## OH-terminated amorphous HfO<sub>2</sub> (6.7 OH nm⁻²), reaction Hf(NO3)4 → Hf(NO3)3* + NO3* at a full inhibitor layer of acetic acid (bound by AcOH + OH* → C2H3O2* + H2O; 6.7 per nm²), less one molecule per cell,, 1.19 nm² cell
ωB97M-V//r²SCAN+rVV10 results
remark: not checked against measurements; one patch of a glass that a learned potential made
reaction energy to the adsorbed products, relative to the separated reactants: -1.00 eV

## clean (110) surface of tungsten, reaction C5H14NSi* → CH2* + C4H12NSi* at a full inhibitor layer of (dimethylamino)trimethylsilane (bound by SiMe3(NMe2) → SiC5H14N* + ½ H2; 2.0 per nm²), 1.48 nm² cell
r²SCAN+rVV10 results
d<sub>TS</sub>(Si–C) of the bond cleaved in the reaction: 2.07 Å
TS imaginary frequency (lower bound): 86 cm-1
zero-point correction to the energy barrier (ΔZPE‡): -0.01 eV

## clean (111) surface of copper, reaction Ru(tmm)(CO)3 → Ru(CO)3* + tmm* (Ru(tmm)(CO)3 = tricarbonyl(trimethylenemethane)ruthenium), 0.88 nm² cell, gas at 10 Pa
transition-state theory on r²SCAN+rVV10 results
remark: this method missed its lab check on sticking probabilities; a lower, reacted state exists; crowded by its periodic images; the product can fall back, so it assumes a further step that takes 1 s; the saddle covers only part of the step; the saddle may be that of another motion; with estimated vibrations
log₁₀ of the net reaction rate per surface site (s⁻¹) at 150 °C, side reactions ignored: 4.2
log₁₀ of the net reaction rate per surface site (s⁻¹) at 250 °C, side reactions ignored: 2.6
log₁₀ of the net reaction rate per surface site (s⁻¹) at 350 °C, side reactions ignored: 0.1
log₁₀ of the net reaction rate per surface site (s⁻¹) at 450 °C, side reactions ignored: -1.7

## TiN (100), bare, reaction [C7H6O]* + Ru(tmm)(CO)3 → [C7H6O]Ru(tmm)(CO)2* + CO (Ru(tmm)(CO)3 = tricarbonyl(trimethylenemethane)ruthenium) at a full inhibitor layer of benzaldehyde (bound by benzaldehyde → benzaldehyde*; 2.2 per nm²), less one molecule per cell,, 1.78 nm² cell, gas at 10 Pa
transition-state theory on optB88-vdW//r²SCAN+rVV10 results
remark: not checked against measurements; from a constrained structure, not a true saddle; the separated products may be too high; with estimated vibrations
log₁₀ of the net reaction rate per surface site (s⁻¹) at 150 °C, side reactions ignored: -7.2
log₁₀ of the net reaction rate per surface site (s⁻¹) at 250 °C, side reactions ignored: -6.3
log₁₀ of the net reaction rate per surface site (s⁻¹) at 350 °C, side reactions ignored: -5.6

## OH-terminated amorphous SiO<sub>2</sub> (4.1 OH nm⁻²), reaction O-H* + Cu(dmap)2 → O-Cu(dmap)* + Hdmap (Cu(dmap)2 = bis(1-dimethylamino-2-propoxo)copper) at a full inhibitor layer of (dimethylamino)trimethylsilane (bound by SiMe3(NMe2) + H* → SiC3H9* + C2H7N; 2.8 per nm²), 1.45 nm² cell
r²SCAN+rVV10 results
remark: one patch of a glass that a learned potential made; the slab has a lower form
shorter active H-O distance in the transition state: 1.08 Å
larger reactive H-O separation at the transition state: 1.42 Å
shorter active Cu-O distance in the transition state: 1.93 Å
larger reactive Cu-O separation at the transition state: 2.33 Å
Cu–N distance between the reacting atoms in the transition state: 3.45 Å

## clean (0001) surface of ruthenium, H2 adsorbed on a full inhibitor layer of isopropanol (bound by iPrOH → C3H7O* + ½ H2; 3.8 per nm²), 1.57 nm² cell, gas at 10 Pa
transition-state theory on r²SCAN+rVV10 results
remark: this method missed its lab check on layers' densities and losses; the adsorbed molecule has a nearly broken bond
common logarithm of the fraction of sites occupied by the intact molecule at equilibrium at 250 °C, disregarding reactions: -5.7